- monoclinic Ga₂O₃, strontium incorporated on the gallium sublattice (SrGa), on the Ga site with 6 O neighbours at a mean 2.00 Å, net spin 2 μB at charge +1 and 1 μB at charge 0, in a metastable form at charge 0: DFT (r2SCAN) (remark: the same atoms are lower as another defect; one charge would lose its carrier to a band; the host also self-traps holes; from an extrapolated curve; such barriers missed their lab check, and real ones can be far lower) classical hole capture barrier at charge 0 from the configuration coordinate diagram 0.15 eV, Eb (Marcus), hole capture, q = 0 0.16 eV
- (CH₃)₂NNH₂* dissociation to CH₃N(CH₂)NH₂* + H* at the (0001) surface of cobalt: r2SCAN+rVV10//rev-vdW-DF2 (remark: the same calculation in rev-vdW-DF2 missed its lab check) barrier height from the adsorbed reactant to the transition state 0.89 eV, energy of the activated complex relative to the reactant in the gas phase -0.62 eV
- amorphous HfO₂ surface at a coverage of 6.7 F atoms per nm², surface Hf atom (bonded to 6 O, and to O of the adsorbate; 3.9 Å below the adsorbate-free surface's top heavy atom) beside intact adsorbed HCOOH, coverage 0.84 per nm²: PBEsol ΔSCF on r2SCAN+rVV10 geometries (remark: its lab check passed, but had no case like this; one small patch, and a learned potential made the glass; the surface is metastable, as it has a lower form; its calibration, in a metal, may not carry over; at best metastable, as a reacted form is lower; a bond of the surface opens; less sure for a transition metal in a compound) Hf 4f7/2 binding energy (referenced to the vacuum level of the adsorbate-free surface, calibrated to one measured line) 22.08 eV
- the reaction AlH(CH3)2Cl* → Al(CH3)2Cl* + H* on Al/Cu-terminated θ-CuAl2(101): rev-vdW-DF2 (remark: this method missed its lab check; a bond is so stretched that an adsorbate may be little more than its pieces; no saddle was found on the path) energy barrier of the proposed pathway from the adsorbed reactant 0.27 eV
- the reaction Al(N(CH3)2)2(iPr-amd)* → Al(N(CH3)2)(iPr-amd)* + N(CH3)2* on Al-terminated Ni2Al3(10-11), iPr-amd: N,N'-diisopropylacetamidinate: RPBE//rev-vdW-DF2 barrier height from the adsorbed reactant to the transition state 0.35 eV, energy of the activated complex relative to the reactant in the gas phase 0.12 eV
- c-Si, zinc substitutional next to a cobalt interstitial (Zn_{Si}–Coᵢ), net spin 1 μB at charge 0 and 2 μB at charge -1: HISS (remark: the spin is unsure; such values missed their lab check) vertical optical emission energy, conduction band to defect, charge 0 before capture 0.72 eV, vertical photoionization energy for electron emission from charge state -1 1.05 eV, vertical PL energy, valence band hole captured by the defect at q = -1 0.38 eV, vertical optical transition energy for hole ionization at q = 0 0.70 eV
- Si₀.₅Ge₀.₅(100) (2×1) reconstruction with one H on each atom of the dimers, etch step H2O2(g) → H2O (near the surface, with no covalent bond to it) + O (on the site's own Ge and its neighbour Si), with the surface's Ge-Si (the named bond) parted (the first reaction of H2O2 near the Ge-Si dimer bond of (*Si)2(*SiH)GeH), near the site: one Si atom starts bonded to H at 1.49, Ge at 2.38, Ge at 2.39, Ge at 2.44 Å, 1.22 nm² cell: r2SCAN+rVV10 (remark: not checked against measurements; one random arrangement of the alloy) binding energy of the reactant on the surface before reaction (negative if bound) -0.26 eV, ΔE from the separated reactants to the product -4.75 eV
- luzonite Ga₀.₇₅Al₀.₂₅As [P4̄3m], cobalt incorporated on the aluminum sublattice (CoAl), an ordered alloy, with the pure elements as reservoirs: rev-vdW-DF2 with HSE06 band edges (remark: not checked against measurements) formation energy with the Fermi level at midgap 1.99 eV, favoured charge state with the Fermi energy at the middle of the band gap -1 e
- amorphous In-Ga-Zn oxide (In:Ga:Zn = 3:2:1), In atom (bonded to 5 O; to 6 O without the defect; 2.39 Å from the defect) at an O vacancy with one H 2.3 Å away (charge -1; as H on metal; the missing O was bonded to 2 In and 2 Ga; the metals nearest to the vacant site are In at 1.8 Å, Ga at 2.2 Å, In at 2.4 Å, Ga at 2.4 Å and In at 2.8 Å): HSE06 on r2SCAN geometries (remark: such values missed their lab check, which had only other elements; a learned potential made the glass; metals trap two of the electrons, and in HSE06 such forms are almost never as stable as charge +1) ¹¹⁵In quadrupolar coupling constant C_Q 167 MHz
- S in fcc Au at the Σ = 11 symmetric tilt boundary, GB plane (113), rotation axis [11̄0], one solute atom per 0.71 nm²: DFT (r2SCAN) (remark: not checked against measurements) solute segregation energy at the as-cleaved fracture surface, no redistribution to more stable sites, relative to a substitutional site in bulk Au (negative means attraction to the surface) -1.75 eV
- uncovered (110) face of tungsten, surface W atom (bonded to 10 W, and to C of the adsorbate; level with the adsorbate-free surface's top heavy atom) beside intact adsorbed Ru(EtCp)2, coverage 0.88 per nm²: r2SCAN ΔSCF on r2SCAN+rVV10 geometries (remark: its lab check passed, but had no case like this; partly dissociated, with a bond stretched by over 18%) W 4f7/2 binding energy (referenced to the Fermi level, calibrated to one measured line) 31.17 eV, W 4f7/2 binding energy shift relative to the substrate peak -0.22 eV, W 4f7/2 initial-state shift vs. the substrate line -0.08 eV, core-hole screening contribution to the W 4f7/2 BE shift relative to the substrate signal -0.14 eV
- amorphous indium-gallium oxide (1:1 In:Ga), In atom (with a share of the trapped electrons; neighbours O at 2.09, 2.11, 2.40 and 2.40 Å; nearest metal In at 2.80 Å; 2.63 Å from the defect) at interstitial H (charge -1; as a hydroxyl; nearest metals In at 2.5 Å, In at 2.5 Å, In at 2.6 Å, In at 2.8 Å and Ga at 3.0 Å): HSE06 ΔSCF on r2SCAN geometries (remark: not checked against measurements; a learned potential made the glass; metals trap two of the electrons, and in HSE06 such forms are almost never as stable as charge +1; includes a lasting rearrangement of the glass; without the cell's charged background, about 0.2 eV higher per unit of positive charge) In 3d XPS binding energy shift vs. the mean over In atoms in the defect-free film -0.06 eV